Task: estimate the r²SCAN-D4//ωB97X-D3(BJ) result for the gas-phase dissociation SiCl2(OMe) → SiCl2 + OCH3 (remark: not checked against measurements).
Answer: bond cleavage energy at 0 K 3.11 eV

Q: What does B2GP-PLYP-D3(BJ)//ωB97X-D3(BJ) give for the gas-phase dissociation ZnMe(iBu) → ZnMe + iBu (remark: not checked against measurements)?
A: The bond cleavage energy at 0 K is 2.94 eV.

Task: estimate the ωB97M-V//ωB97X-D3(BJ) result for bond scission in a free Ge(OH)3 molecule to form Ge(OH)2 and OH (remark: not checked against measurements).
Answer: bond cleavage energy at 0 K 1.99 eV

Q: What does B2GP-PLYP-D3(BJ)//ωB97X-D3(BJ) give for the splitting of a free MoCl2Br2 molecule into neutral MoCl2Br and Br fragments (remark: not checked against measurements)?
A: The bond cleavage energy at 0 K is 3.00 eV.

Q: What does CCSD(T)//ωB97X-D3(BJ) give for the splitting of a free CFClBrI molecule into neutral CClBrI and F fragments (remark: not checked against measurements)?
A: The bond cleavage energy at 0 K is 4.36 eV.

Q: What does PBE0-D3(BJ)//ωB97X-D3(BJ) give for the gas-phase dissociation SnEtCl2 → SnCl2 + C2H5 (remark: not checked against measurements)?
A: The bond cleavage energy at 0 K is 0.88 eV.

Q: What does r²SCAN-D4//ωB97X-D3(BJ) give for the splitting of a free (CH2SiH3)2 molecule into neutral SiH3CHCH2SiH3 and H fragments (parent molecule: 1,4-disilabutane) (remark: not checked against measurements)?
A: The bond cleavage energy at 0 K is 3.79 eV.

Q: What does B2GP-PLYP-D3(BJ)//ωB97X-D3(BJ) give for the gas-phase dissociation PbMe4 → PbMe3 + CH3 (remark: not checked against measurements)?
A: The bond cleavage energy at 0 K is 2.38 eV.

Task: estimate the ωB97M-V//ωB97X-D3(BJ) result for the splitting of a free SnFI molecule into neutral SnF and I fragments (remark: not checked against measurements).
Answer: bond cleavage energy at 0 K 2.68 eV

Task: estimate the PBE0-D3(BJ)//ωB97X-D3(BJ) result for the gas-phase dissociation AlMe2(Me-amd) → AlMe(Me-amd) + CH3 (Me-amd: N,N'-dimethylacetamidinato) (remark: not checked against measurements).
Answer: bond cleavage energy at 0 K 3.50 eV

Q: What does r²SCAN-D4//ωB97X-D3(BJ) give for the gas-phase dissociation GaCl2(SMe) → GaCl(SMe) + Cl (remark: not checked against measurements)?
A: The bond cleavage energy at 0 K is 4.18 eV.

Task: estimate the B2GP-PLYP-D3(BJ)//ωB97X-D3(BJ) result for the gas-phase dissociation Pt(MeCp)Me3 → PtMe3 + MeCp (remark: not checked against measurements).
Answer: bond cleavage energy at 0 K 3.51 eV

Q: What does r²SCAN-D4//ωB97X-D3(BJ) give for bond scission in a free RuBr2(CO) molecule to form RuBr2 and CO (remark: not checked against measurements)?
A: The bond cleavage energy at 0 K is 1.79 eV.

Q: What does B2GP-PLYP-D3(BJ)//ωB97X-D3(BJ) give for the gas-phase dissociation In(EtCp)Me2 → InMe2 + EtCp (remark: not checked against measurements)?
A: The bond cleavage energy at 0 K is 2.67 eV.

Q: What does ωB97M-V//ωB97X-D3(BJ) give for the gas-phase dissociation ZnH(hmds) → ZnH + hmds (hmds: bis(trimethylsilyl)amido) (remark: not checked against measurements)?
A: The bond cleavage energy at 0 K is 4.03 eV.

Task: estimate the ωB97M-V//ωB97X-D3(BJ) result for the gas-phase dissociation InCl2(dmae) → InCl(dmae) + Cl (dmae: 2-dimethylaminoethoxo) (remark: not checked against measurements).
Answer: bond cleavage energy at 0 K 4.08 eV

Q: What does CCSD(T)//ωB97X-D3(BJ) give for the gas-phase dissociation EtCpH → C7H9 (SMILES C[CH]C1=CC=CC1) + H (parent molecule: 1-ethylcyclopentadiene) (remark: not checked against measurements)?
A: The bond cleavage energy at 0 K is 3.39 eV.

Task: estimate the PBE0-D3(BJ)//ωB97X-D3(BJ) result for the splitting of a free MnI(CO)3 molecule into neutral Mn(CO)3 and I fragments (remark: not checked against measurements; the double hybrid and the other functionals disagree; a ground state's spin is unsure).
Answer: bond cleavage energy at 0 K 2.72 eV

Task: estimate the ωB97M-V//ωB97X-D3(BJ) result for the gas-phase dissociation GeHMe → GeMe + H (remark: not checked against measurements).
Answer: bond cleavage energy at 0 K 2.88 eV

Task: estimate the r²SCAN-D4//ωB97X-D3(BJ) result for the splitting of a free MoFCl5 molecule into neutral MoCl5 and F fragments (remark: not checked against measurements).
Answer: bond cleavage energy at 0 K 3.25 eV

Task: estimate the r²SCAN-D4//ωB97X-D3(BJ) result for the splitting of a free MoOI2 molecule into neutral MoI2 and O fragments (remark: not checked against measurements).
Answer: bond cleavage energy at 0 K 6.70 eV

Q: What does B2GP-PLYP-D3(BJ)//ωB97X-D3(BJ) give for the gas-phase dissociation SiCl4(PMe3) → SiCl3(PMe3) + Cl (remark: not checked against measurements)?
A: The bond cleavage energy at 0 K is 4.14 eV.

Q: What does r²SCAN-D4//ωB97X-D3(BJ) give for scission of the bond to H in gaseous CH2=NH yielding H2CN (parent molecule: methanimine) (remark: not checked against measurements)?
A: The bond cleavage energy at 0 K is 3.50 eV.

Task: estimate the B2GP-PLYP-D3(BJ)//ωB97X-D3(BJ) result for the gas-phase dissociation AlMe2(tBu) → AlMe2 + tBu (remark: not checked against measurements).
Answer: bond cleavage energy at 0 K 2.91 eV